Formula	Space group	Theory	Volume per atom [Å^3/atom]
double perovskite TaLa2NaO6	-	r²SCAN	13.9
Hf5Cr	Cmmm	HSE12s	21.0